Computed values

- TaAsP, (100) film, about 12 Å thick (on the ordered crystal's own axes), with Bi for the outermost As: RPBE (remark: doubtful: the average over energy may be far from the value at the Fermi level itself, and can even change the other way) near-Fermi-level density of states (DOS, window half-width ≈ 0.2 eV) 0.310 states/eV per atom
- cubic TiTa(110) slab (Pm-3m), 11.6 Å thick layer: rev-vdW-DF2 near-Fermi-level density of states (DOS, window half-width ≈ 0.2 eV) 1.821 states/eV per atom
- rhombohedral CuAl(10-10) slab (R-3m), 5.6 Å thick layer: PBE+rVV10L near-Fermi-level density of states (DOS, window half-width ≈ 0.2 eV) 0.340 states/eV per atom
- orthorhombic ZnCdCa(010) slab (Ima2), 16.0 Å thick layer: RPBE+D3 near-Fermi-level density of states (DOS, window half-width ≈ 0.2 eV) 0.595 states/eV per atom